First-principles data

crystal, space group, system, method, remark, result
ordered ZnS0.5Se0.5, No. 115, -, DFT-PBEsol, -, lowest zone-centre optic mode frequency (negative when imaginary) 69.73 cm⁻¹
Pb2HfSnS6, No. 25, -, GLLB-SC, -, calculated minimum direct band gap 1.606 eV
CoNiSi4, R-3m, +0.75% uniaxial strain along [0001], DFT-PBEsol, -, "N(E) within ~0.2 eV of E_F 0.180 states/eV per atom; energy difference ΔE with respect to the unstrained lattice 0.622 meV/atom; σ (uniaxial, tension positive) 2.171 GPa"
ordered Ta0.5Nb0.5As0.5P0.5, No. 44, "-2.4% biaxial strain parallel to (100), zero out-of-plane strain", PET-MAD-S 1.6 (machine-learned potential), -, energy difference ΔE with respect to the unstrained lattice 24.22 meV/atom; direction-averaged in-plane stress σ_ip (positive for tension) -10.12 GPa
NbZrC2, No. 123, at the lattice parameters of HfZrC2, DFT-PBEsol, -, N(E) within ~0.2 eV of E_F 0.328 states/eV per atom
Cu2CoGa, No. 225, -, MACE-MPA-0 (machine-learned potential), without LO-TO splitting, highest Γ-point phonon frequency 219 cm⁻¹
M-yttrium tantalate, -, -, DFT-PBEsol, -, shortest Ta–X distance (X any atom) 1.871 Å
YAl3Te4, No. 97, -, DFT-PBE, -, N(E) within ~0.2 eV of E_F 0.547 states/eV per atom
C15 HfCo2, Fd-3m, "+3% uniaxial strain along [001], other dimensions held", DFT-PBE, -, avg. NN distance r_NN 2.580 Å; d_min(Hf–first shell) 2.865 Å; maximum distance from Hf to its first-shell neighbors 3.015 Å
ScBi2InO6, No. 148, -, DFT-PBE, -, m_e* 0.55 m0
rhodium aluminide (RhAl), No. 221, at the lattice parameters of RhIn, DFT-PBE, -, N(E) within ~0.2 eV of E_F 0.420 states/eV per atom; mean Fermi velocity ⟨v_F⟩ 3.831 10⁵ m/s
ordered Hf0.5Zr0.25Ti0.25O2, No. 38, -, DFT-PBEsol, -, average volume per atom 10.7 Å^3/atom